ordered PbHf0.5Zr0.5O3 (space group Imm2, no. 44); MACE-MPA-0 (machine-learned potential) (remark: doubtful: the cell and its end members may not have kept one structure); formation energy referenced to the Amm2 phases of PbZrO3 and PbHfO3: 1.094 meV atom⁻¹